r2SCAN+rVV10 gives tetragonal TlLiS2 (space group #122) a magnetic moment of 0.00 μB per atom. DFT (r2SCAN) predicts that rhombohedral Rh3LuCaSi (space group #166) has a magnetic moment of 0.00 μB per atom. r2SCAN+rVV10 gives spinel Cr2CaO4 a magnetic moment of 0.00 μB per atom. r2SCAN+U predicts that orthorhombic FeKF3 (space group #65) has a magnetic moment of 0.00 μB per atom. DFT (r2SCAN) predicts that rhombohedral MoZnCa2O6 (space group #146) has a magnetic moment of 0.00 μB per atom. r2SCAN+rVV10 predicts that Cu3NbTe3S (space group R3m) has a magnetic moment of 0.00 μB per atom. hybrid DFT (HSE06) predicts that matlockite-type PbBrF has a magnetic moment of 0.00 μB per atom. DFT (PBE) predicts that hexagonal V2YB6 (space group #191) has a magnetic moment of 0.00 μB per atom. r2SCANh predicts that tetragonal GaInAg2S4 (space group #82) has a magnetic moment of 0.00 μB per atom. HSEsol predicts that orthorhombic NaCsSb2 (space group #20) has a magnetic moment of 0.00 μB per atom. r2SCAN+rVV10 gives monoclinic PaYSe4 (space group #13) a magnetic moment of 0.00 μB per atom. DFT (PBE) predicts that Ruddlesden-Popper Al2La2SrO7 (space group #139) has a magnetic moment of 0.00 μB per atom. r2SCAN+rVV10 predicts that triclinic Mn2LiBr6 (space group #1) has a magnetic moment of 1.00 μB per atom. DFT (PBE) predicts that In2Si2O7 (space group C2/m) has a magnetic moment of 0.00 μB per atom. DFT (PBEsol) predicts that tetragonal NiMn2Y2Si3 (space group #129) (remark: the magnetic order is undecided) has a magnetic moment of 0.00 μB per atom. DFT (r2SCAN) gives tetragonal Fe2RbAs2 (space group #139) a magnetic moment of 0.00 μB per atom.